Computed values

Within r2SCAN+rVV10 shifted to the HSE06 gap, Na3Sm2TbTe6 [C2/m] is found to have a n(589 nm, E ⊥ ab) of 2.78, a refractive index n along [010] at λ = 589 nm of 3.11 and an index of refraction along a at a wavelength of 589 nm of 3.11.

Within DFT (r2SCAN), Ni4RhCu3 [No. 13] is found to have a ⟨V_Bader⟩(Ni) of 10.9 Å3, a ⟨V_Bader⟩(Rh) of 14.8 Å3 and a ⟨V_Bader⟩(Cu) of 10.8 Å3.

angelellite (Fe4O3(AsO4)2) [P-1] was studied in r2SCAN+U, where its elastic stiffness constant C24 equals 5.3 GPa, its elastic stiffness constant C25 equals -0.7 GPa, its elastic stiffness constant C26 equals -2.7 GPa, its elastic stiffness constant C34 equals 22.4 GPa, its elastic stiffness constant C35 equals 6.3 GPa and its elastic stiffness constant C36 equals 9.5 GPa.

Within DFT (r2SCAN), Sr3Al4Sn2 [P-62m] is found to have an interband contribution to ε2 at 3 eV of 13 and an interband contribution to ε2 at 5 eV of 3.3.